β-trisilicon tetranitride (P63/m), H–Mg complex (H_i–Mg_Si), total magnetization (μB): 1 for q = -2, 0 for q = -3 | r2SCAN + one-dimensional multiphonon theory with HSE06 coupling (remark: one charge is never the lowest (negative U); it has rearranged away from the named sites; the pair isn't bound at some charges; one vibration describes it poorly; the carrier changes its orbital on the way; the repulsion is overstated; depends on where the coupling is taken; such values missed their lab check badly, and real capture can be far faster) | direct multiphonon capture cross-section at 300 K (electron capture at charge -2) 4.8e-20 cm²
4H-carborundum, Cl–C complex (Cl_C–C_Si), on the hexagonal site of C and the quasi-cubic site of Si, magnetic moment 1 μB at charge +2 and 0 μB at charge +1, metastable configuration at charge +2 | HSE06 + one-dimensional multiphonon theory (remark: such values missed their lab check badly, and real capture can be far faster) | direct multiphonon capture cross-section at 300 K (hole capture at charge +1) 9.7e-23 cm² | direct multiphonon capture cross-section at 150 K (hole capture at charge +1) 6.8e-24 cm² | direct multiphonon capture cross-section at 450 K (hole capture at charge +1) 6.4e-22 cm² | direct multiphonon capture coefficient at 300 K (hole capture at charge +1) 8.8e-16 cm³/s | activation energy of the capture cross-section near 300 K (hole capture at charge +1) 0.11 eV